Q: What does MVS give for the (100) surface of Sn2HgS3 in I4/mmm (3.9 Å film)?
A: The electron affinity is 3.70 eV.

Q: What does PBEsol give for BaMnP2Se8 in P-3?
A: The elastic constant C44 is 20.86 GPa, the largest spin moment on one atom is 2.579 μB, the Poisson's ratio (Hill average) is 0.204, the longitudinal speed of sound in a polycrystal is 3.457 km/s, the transverse speed of sound in a polycrystal is 2.107 km/s and the elastic Debye temperature is 241.8 K.

Q: What does r²SCAN give for neutral interstitial Pd in Pd₄Sr₃Sb₄ in Immm, no. 71 (supercell size: 33 atoms)?
A: The density of states within about 0.4 eV of the Fermi level is 0.417 states/eV per atom.

Task: estimate the v2-sregTM result for a (101) slab of ZnCaBa₄ (roughly 8 angstroms thick, using the ordered phase's crystallographic axes).
Answer: work function 2.44 eV